DFT results

| formula | space group | case | theory | DOS within ~0.2 eV of E<sub>F</sub> [states/eV per atom] |
|---|---|---|---|---|
| cubic nickel monosilicide | P2<sub>1</sub>3 | fixed IrSi cell | GGA-PBE | 0.418 |